crystal	symmetry	case	functional	remark	result
VMgO3	Cmcm, orthorhombic	-	r2SCAN+U	the magnetic order is undecided	magnetization M 0.00 μB per atom
Fe3MnSi4	R3, rhombohedral	(10-11)-oriented surface	r2SCAN	-	surface energy σ 1.95 J m-2
AlSiSe3	P-31m, trigonal	-	the RPA on formation and cohesion (on r2SCAN's orbitals)	-	E_coh (RPA) 3.73 eV per atom; E_f (RPA) -0.77 eV per atom
double perovskite CdSr2TeO6	-	-	HSEsol	-	magnetization M 0.00 μB per atom